formula; case; theory; remark; ¹⁷O QCC (C_Q) [MHz]
reduced-density amorphous InGaZnO4 (ρ = 5.24 g cm⁻³); "O atom (bonded to 2 Ga and 1 Zn; 1.83 Å from the defect) at interstitial H (charge +1; as a hydroxyl; nearest metals In at 2.6 Å, Zn at 2.6 Å, Ga at 2.7 Å, In at 2.8 Å and Zn at 2.8 Å)"; LAK on r2SCAN geometries; "such values missed their lab check; a learned potential made the glass"; 3.24